With PET-OMat-S (machine-learned potential), we obtain for CaMgS2 (Cmcm, No. 63) a formation energy of -1.72 eV/atom.